Computed values

Crystal & Space group & System & Method & Remark & Result \\
\hline
slab of Pca2_1 Hf$_{0.5}$Zr$_{0.5}$O$_2$(111) in contact on both sides with the (111) surface of short-circuited iridium electrodes & - & 8 cation planes thick, ordered alloy, fcc Ir strained to fit the film, abrupt single-domain model, polarization counted from cubic fluorite & LDA on r2SCAN+rVV10 geometries & the same calculation in r2SCAN+rVV10 missed its lab check; includes any change in the interface's bonding & change in the electron barrier on polarization switching (pointing away from the electrode minus toward it) -0.12 eV \\
tetragonal (P42/nmc) phase of ZrO$_2$ with cation-site Ga on 12.5% of cation sites and anion-site F on 6.25% of anion sites & - & stress-free, one quasi-random Zr28Ga4O60F4 cell & DFT-LDA & not checked against measurements; the tetragonal cell is distorted, and is tetragonal only on average & mean optical permittivity 5.24 \\
gas-phase reaction Si(NMe2)(OMe)3 → SiH(OMe)3 + MeN=CH2 & - & - & PBE0-D3(BJ) & not checked against measurements; a structure keeps a stray imaginary mode & activation enthalpy at 298 K (one step) 319.9 kJ/mol; activation entropy at 298 K and 1 bar (one step) -16 J/(mol K) \\
a-InGaZnO (In:Ga:Zn = 3:1:2) & - & In atom (neighbours O at 2.06, 2.10, 2.11, 2.12 and 2.29 Å; nearest metal Ga at 3.06 Å; 2.41 Å from the defect) at an O vacancy (charge +2; the missing O was bonded to 3 In and 1 Zn; nearest metals In at 2.4 Å, In at 2.5 Å, In at 2.6 Å, Zn at 2.8 Å and In at 3.5 Å) & LAK ΔSCF on r2SCAN geometries & not checked against measurements; a learned potential made the glass; without the cell's charged background, about 0.2 eV higher per unit of positive charge & core-level In 3d binding-energy shift (relative to its element's mean in the defect-free film) -0.04 eV \\
aqueous half-reaction [MoOF5]⁻ + H⁺ + e⁻ ⇌ [MoF5(OH)]⁻ & - & - & LC-ωPBE-D3(BJ)/SMD//B3LYP-D4 with no outer waters & the same calculation in ωB97M-V/SMD missed its lab check; the method's mean absolute error on like measurements is 0.44 V & standard reduction potential vs SHE 0.35 V \\
Al & Fm$\bar{3}$m, #225 & decohesion at a (111) layer of lanthanum atoms substituting for aluminum, 3.63 La per nm² or 1 per 4 primitive cells of the plane, neutral cell, cut between atomic planes 2.30 Å apart & RPBE on rescaled r2SCAN geometries & not checked against measurements; the guests by themselves already part the crystal & change in the rigid work of separation per La atom (from the pure crystal's) -0.27 eV; peak traction (in rigid separation, estimated at r2SCAN's peak opening) 7.01 GPa; relative change in the peak traction (from the pure crystal's, estimated at r2SCAN's peak opening) -35.2 % \\
NF$_3$(ads) on Si$_{0.5}$Ge$_{0.5}$(100)-(2×1)-Cl, with two Cl per dimer, one on each atom & - & coverage 0.82 per nm², intact & r2SCAN+rVV10 & one random arrangement of the alloy; at best metastable, as a reacted form is lower in r2SCAN+rVV10 & shortest nonbonded distance from adsorbate N to surface Cl 3.38 Å; largest change in F-N bond length on adsorption 0.002 Å \\
wz-GaN with a cation-site Lu concentration of 16.7% & - & (0001) film at +3% biaxial strain, one quasi-random Ga40Lu8N48 cell, single domain & DFT (PBEsol) & the same calculation in r2SCAN+rVV10 missed its lab check & piezoelectric constant d33,f of a clamped film (along its normal) 8.29 pm/V \\
monoclinic ZrO2 & P21/c & interstitial Ag & G0W0 from r2SCAN + r2SCAN relaxation energies & a lower state may be missing; less sure for a partly filled d or f shell; the host's gap may be too narrow; not converged with the cell's size; not checked against measurements & transition level above valence band (+2/+1) 1.45 eV; transition level above valence band (+1/-1) 4.64 eV \\
the gas-phase dissociation YCl2(NCO) → YCl2 + NCO & - & - & PBE0-D3(BJ)//ωB97X-D3(BJ) & not checked against measurements & bond dissociation energy at 0 K 5.24 eV \\
binding of F⁻ to [ZrF$_2$(H$_2$O)$_6$]²⁺ in aqueous solution to form [ZrF$_3$(H$_2$O)$_5$]⁺ and H$_2$O & - & - & r2SCAN-D4/SMD//B3LYP-D4 with 12 explicit outer waters & the same calculation in ωB97M-V/SMD missed its lab check; the method's mean absolute error on like measurements is 1.9 log units & log10 of the binding constant at 25 °C 2.4 \\
gas-phase reaction e + CaBr → Ca⁺ + Br + 2e & - & - & ωB97M-V//ωB97X-D3(BJ) & not checked against measurements & thermochemical threshold energy at 0 K 9.51 eV \\
Mo(110) (clean surface) & - & reaction MoCl5 → MoCl4* + Cl* at a full inhibitor layer of imidazole (bound by imidazole → C3H3N2* + ½ H2; 5.9 per nm²), less one molecule per cell,, 1.54 nm² cell & rev-vdW-DF2//r2SCAN+rVV10 & not checked against measurements & reaction energy (from the separated reactants to the adsorbed products) -3.34 eV \\
Ru(0001) (clean surface) & - & reaction C5H14NSi* + NH3 → SiMe3(NMe2) + NH2* at a full inhibitor layer of (dimethylamino)trimethylsilane (bound by SiMe3(NMe2) → SiC5H14N* + ½ H2; 1.9 per nm²), 1.57 nm² cell, gas at 10 Pa & transition-state theory on rev-vdW-DF2//r2SCAN+rVV10 & r2SCAN+rVV10 missed its lab check on layers' densities and losses & Arrhenius activation energy of the reaction from the adsorbed state (250 °C) 1.33 eV; log10 of the rate constant of the reaction from the adsorbed state in s⁻¹ (250 °C) 0.6; log10 of the reverse rate constant in s⁻¹ (250 °C) 2.2; Arrhenius activation energy of desorption of the gaseous product (250 °C) 0.71 eV; log10 of the rate constant of desorption of the gaseous product in s⁻¹ (250 °C) 12.2; log10 of the reaction probability per collision (250 °C) -10.5 \\
Si(110) surface with all other sites capped by H & - & band of the antisymmetric Si-Cl stretch of Cl bonded to Si (2 modes per cell) at the reacting site after the step SiHCl3(g) → SiCl3* + H* (at two bonded surface atoms (bare Si and bare Si)), 1.3 nm² cell & r2SCAN+rVV10 & not checked against measurements; this method's intensities are noisy on Si and Ge, and weak ones by twofold or more; the product may have lower forms & infrared intensity (per cell, field normal to the surface) 0.4 km/mol \\
P at the Cu/TiN coincidence phase boundary with (111) planes facing each other and N-terminated TiN & - & one solute atom per 0.66 nm², matched at 4:3 surface cells, rotated by 30°, TiN strained by -2.4% and -2.4% & DFT (PBEsol) & the same calculation in r2SCAN missed its lab check; an idealized interface, with no sites tried inside the TiN & Rice-Wang change in the work of separation per solute atom (negative if embrittling) (solute on the Cu fracture surface) -0.54 eV \\
monoclinic HfO$_2$ & - & Ti$_{Hf}$ defect, net spin 0 μB at charge 0 and 1 μB at charge -1 & HISS & the host also self-traps holes; such barriers missed their lab check, and real ones can be far lower & classical capture barrier from the configuration-coordinate curves (hole capture at charge -1) 2.16 eV; Marcus capture barrier (hole capture at charge -1) 1.71 eV \\
fourth intermediate in the aqueous cleavage of the Si-O bond of SiF3-OSi(NH2)3 (a cluster model of silicon oxynitride) by OH⁻ & - & 3 further explicit waters, etchant at 1 mol/L, associative path; at this point: adduct & B3LYP-D4/C-PCM & - & Si-O distance (bond to the leaving group) 1.769 Å \\
GaN & P6$_3$mc, #186 & ordered Al-for-Ga substitution (1 per 8 Ga sites), wurtzite structure, neutral Ga7AlN8 cell of symmetry P3m1, in shear on (10-10) along [-12-10], other stresses relaxed & r2SCAN meta-GGA & - & strain energy (at 1.4% shear strain) 0.8 meV/atom; strain energy (at 3.5% shear strain) 5.0 meV/atom; strain energy (at 7% shear strain) 19.8 meV/atom; strain energy (at 10.5% shear strain) 44.0 meV/atom; strain energy (at 14% shear strain) 76.6 meV/atom; strain energy (at 17.5% shear strain) 116.4 meV/atom \\
gas-phase ion-pair formation e⁻ + Ga(EtCp) → Ga⁺ + EtCp⁻ + e⁻ & - & - & B2GP-PLYP-D3(BJ)//ωB97X-D3(BJ) & not checked against measurements & thermochemical threshold energy at 0 K 7.88 eV \\
gaseous ReO(NMe2)⁻ & - & doublet, anion of: (dimethylamido)oxorhenium & r2SCAN-D4//ωB97X-D3(BJ) & - & electronic energy of the quartet relative to the doublet 0.36 eV \\
interstitial C near the interface of SiO2 on the polar faces of 4H-SiC & - & 6.1 Å into the 4H-SiC from interface 2, the C face, (000-1), of 4H-SiC against SiO2, bonded to 1 C + 2 Si at charge +2, bonded to 4 Si at charge -2 & TASK & one site in one model; a lower state of another sort isn't counted; the same calculation in HSE06 missed its lab check & effective correlation energy U (charge +1) 0.71 eV \\
α-quartz SiO$_2$ & - & As$_{Si}$–As$_{Si}$ pair, charge +1, spin 1/2, about C1 symmetry, nucleus: As with 4 O at 1.71 to 2.00 Å, part of the defect and with the most spin & r2SCAN on HSE06 geometries & this charge is never the stable one; the isotropic part lacks core polarization; in a test radical the isotropic part was over 25% off the all-electron value & isotropic ⁷⁵As hyperfine coupling a 4234 MHz; axial ⁷⁵As hyperfine coupling b (A∥ = a + 2b) 86.0 MHz \\
Co–H bond scission on electron attachment to gas-phase CoH giving Co⁻ and neutral H & - & - & r2SCAN-D4//ωB97X-D3(BJ) & not checked against measurements; the double hybrid and the other functionals disagree & thermochemical threshold energy at 0 K 1.70 eV \\
gaseous SnOI2 & - & name: diiodooxotin & binary-encounter-Bethe (BEB) theory on Hartree-Fock orbitals with an ωB97M-V threshold & not checked against measurements & total electron-impact ionization cross section at 70 eV 14.4 Å²; total electron-impact ionization cross section at 100 eV 13.4 Å²; total electron-impact ionization cross section at 200 eV 10.1 Å²; total electron-impact ionization cross section at 500 eV 5.67 Å²; total electron-impact ionization cross section at 1000 eV 3.37 Å² \\
tetragonal (P42/nmc) Hf$_{0.5}$Zr$_{0.5}$O$_2$ doped with Si on 6.25% of the cation sites, plus uncompensated vacancies on 3.12% of the O sites & - & stress-free, one quasi-random Hf15Zr15Si2O62 cell & r2SCAN+rVV10 & the tetragonal cell is distorted, and is tetragonal only on average & mean Born effective charge of Si 3.34 e; mean Born effective charge of Hf 5.32 e; mean Born effective charge of Zr 5.17 e; mean Born effective charge of O -2.65 e \\
a (110) superlattice of rutile TiO2 and SnO2 & - & 2 and 1 cation planes in turn, stress-free, space group P2/m, the ideal rutile cell's axes a ≤ b & DFT-LDA & the same calculation in PBEsol on the r2SCAN+rVV10 structure missed its lab check; the rutile cell can't hold a distortion that may lower it & optical permittivity along a 5.70; optical permittivity along b 5.64; optical permittivity along c 7.00 \\
the reaction CoH(PF3)3* → CoH(PF3)2* + PF3* on Si-terminated CoSi2(111) & - & - & harmonic transition-state theory on RPBE//rev-vdW-DF2 & - & log10 of the forward rate constant in s⁻¹ (200 °C) 6.0; log10 of the forward rate constant in s⁻¹ (300 °C) 7.4; log10 of the forward rate constant in s⁻¹ (400 °C) 8.4; log10 of the backward rate constant in s⁻¹ (300 °C, per site at unit coverages) -0.6 \\
the gas-phase dissociative ionization e⁻ + HfHF3 → HfHF2⁺ + F + 2 e⁻ & - & - & r2SCAN-D4//ωB97X-D3(BJ) & not checked against measurements & thermochemical threshold energy at 0 K 14.83 eV \\
rutile TiO2 with 2 Y for Ti and 1 O vacancy in 8 formula units & - & lowest arrangement found, (110) film at 0% biaxial strain, space group Imm2, the ideal rutile cell's axes a ≤ b & DFT (PBEsol) & the same calculation in r2SCAN+rVV10 missed its lab check; for one orientation of the dopants; r2SCAN+rVV10 missed a lab check of how strain shifts anatase's soft mode; undoped rutile TiO2 comes out much too soft & soft-mode frequency along a 244 cm-1; soft-mode frequency along b 244 cm-1; soft-mode frequency along c 120 cm-1; soft-mode share of the ionic permittivity along a 0.32; soft-mode share of the ionic permittivity along b 0.32; soft-mode share of the ionic permittivity along c 0.27 \\
the gas-phase dissociative ionization e⁻ + Se(CF3)Cl → Se(CF3)⁺ + Cl + 2 e⁻ & - & - & PBE0-D3(BJ)//ωB97X-D3(BJ) & not checked against measurements & thermochemical threshold energy at 0 K 12.51 eV \\
exchange reaction Zn(CH₃)₂(g) + AlCl₃(g) → Zn(CH₃)Cl(g) + Al(CH₃)Cl₂(g) & - & - & PBE0-D3(BJ)//ωB97X-D3(BJ) & not checked against measurements & reaction enthalpy at 298 K -21.3 kJ/mol \\